First-principles data

layer of atomically adsorbed H on the Al-terminated NiAl(100) face, 10.6 hydrogen atoms per square nanometer / r2SCAN+rVV10 on rescaled rev-vdW-DF2 geometries (remark: the same calculation in rev-vdW-DF2 missed its lab check on pure metals; the clean slab may be magnetic) / average H binding energy per atom relative to gas-phase ½ H$_2$, negative when exothermic -0.33 eV